First-principles data

## CaGa$_{2}$O$_{4}$ in Pna2$_{1}$, No. 33, neutral O monovacancy, 4a site (0.03, 0.48, 0.61), O-rich conditions
r2SCAN results
E$_{f}$: 4.0 eV

## SrNi$_{4}$Sn$_{2}$ in I4/mcm, No. 140, neutral Ni monovacancy, under nickel-rich conditions
r2SCAN results
E$_{f}$: 0.5 eV

## rhombohedral BS, neutral S monovacancy, under sulfur-rich conditions
r²SCAN+rVV10 results
E$_{f}$: 4.5 eV

## La3Pd4Ge4 in Immm, neutral Pd vacancy, site 4i at 0 0 0.25, Pd-rich
r2SCAN results
E$_{f}$: 1.7 eV